{"compound": "Ta-W-Ni compound Ta5W4Ni", "space_group": "P4/mmm, no. 123", "method": "HSE06", "formation energy per atom [eV per atom]": -0.08}
{"compound": "n-butane (C4H10)", "system": "-1.2% biaxial strain in the (001) plane", "method": "HSE06+D3", "remark": "doubtful: two programs disagree under rVV10", "volume [Å3/atom]": 7.6}
{"compound": "Ni-Au compound NiAu2", "space_group": "C2/m, no. 12", "method": "MACE-MPA-0 (machine-learned potential)", "remark": "without LO-TO splitting", "ω_max(Γ) [1/cm]": 198}
{"compound": "Ni-Sn compound Ni7Sn", "space_group": "Fm-3m, no. 225", "system": "at 4.5 GPa", "method": "PBEsol", "net magnetization [μB per atom]": 0.29}
{"compound": "Ga4N2PAs", "space_group": "P3m1, no. 156", "method": "r2SCAN", "D_calc [g/cm^3]": 5.301, "average distance from each atom to its closest neighbor [Å]": 2.082, "a-axis lattice constant [Å]": 3.549, "unit-cell edge length c [Å]": 11.85}
{"compound": "Zr-Fe-Ni compound Zr4FeNi", "space_group": "I422, no. 97", "method": "r2SCAN", "elastic modulus C33 [GPa]": 164.0, "elastic modulus C44 [GPa]": 31.71, "Hill-averaged Poisson ratio": 0.400}
{"compound": "Rh-Co compound Rh3Co2", "space_group": "R-3m, no. 166", "method": "r2SCAN", "D_calc [g/cm^3]": 11.03, "average distance from each atom to its closest neighbor [Å]": 2.552, "a-axis lattice constant [Å]": 2.644, "unit-cell edge length c [Å]": 31.82, "average of the 12 shortest interatomic distances from the Co site [Å]": 2.586}
{"compound": "tantalum gold carbide Ta2Au2C", "space_group": "R-3m, no. 166", "method": "PBEsol", "remark": "without LO-TO splitting", "ω_max(Γ) [1/cm]": 684}
{"compound": "HfTiGe", "space_group": "P4/nmm", "system": "+1% biaxial strain in the (110) plane", "method": "PBEsol", "computed bandgap energy [eV]": 0.00}
{"compound": "cesium lithium chromium hydride Cs2LiCrH6", "space_group": "P-3m1, no. 164", "method": "CAM-B3LYP", "net magnetization [μB per atom]": 0.30}
{"compound": "Mg-Nb-Au compound Mg3NbAu4", "space_group": "P4/mmm, no. 123", "system": "+2% biaxial strain in the (001) plane", "method": "PBEsol+DMFT", "computed bandgap energy [eV]": 0.00}
{"compound": "Si2H7N3O2", "space_group": "P-1, no. 2", "method": "r2SCAN+D3(BJ)", "computed minimum direct band gap [eV]": 3.855}
{"compound": "magnesium aluminum oxide MgAl10O16", "space_group": "R3m, no. 160", "system": "-1.6% uniaxial strain along [1-100]", "method": "rigid-ion Morse (force field)", "volume [Å3/atom]": 8.9}
{"compound": "yttrium indium fluoride YInF6", "space_group": "R-3, no. 148", "method": "PBEsol", "formation energy per atom [eV per atom]": -3.31}
{"compound": "V6C3N", "space_group": "R3, no. 146", "method": "r2SCAN", "volume [Å3/atom]": 10.1}
{"compound": "calcium tin chloride CaSnCl6", "space_group": "R-3, no. 148", "method": "SCAN", "computed minimum direct band gap [eV]": 3.439}
{"compound": "Zr2Hf2S7Se", "space_group": "P3m1, no. 156", "method": "LDA", "remark": "doubtful: it includes the strain energy of another functional's geometry", "formation energy per atom [eV per atom]": -1.64}
{"compound": "YTaBi2O8", "space_group": "Imm2", "method": "HSE06", "computed bandgap energy [eV]": 1.41}
{"compound": "C14N2H6SeS", "space_group": "P1", "system": "at 3 GPa", "method": "optB88-vdW", "computed minimum direct band gap [eV]": 1.635}
{"compound": "MgCd3SeSTe2", "space_group": "Cm", "method": "MS-B86bl", "formation energy per atom [eV per atom]": -0.67}
{"compound": "D1a Ni4W", "system": "+3% biaxial strain in the (110) plane, other dimensions held", "method": "r2SCAN", "electronic density of states near the Fermi level (within about 0.2 eV) [states/eV per atom]": 0.955, "E(ε) − E(0) [meV atom⁻¹]": 33.66, "average in-plane stress (tensile positive) [GPa]": 14.95}
{"compound": "Cd7STe6", "space_group": "I-4m2, no. 119", "method": "PBEsol+D3", "harmonic average of the effective mass of holes over crystal directions [m_0]": 0.152}
{"compound": "Ir-Pd compound Ir3Pd5", "space_group": "C2/c, no. 15", "method": "vdW-DF2", "formation energy per atom [eV per atom]": 0.14}
{"compound": "Ca2LiZn3Al4", "space_group": "P-4m2", "method": "r2SCAN+rVV10", "remark": "doubtful", "electronic density of states near the Fermi level (within about 0.2 eV) [states/eV per atom]": 0.366}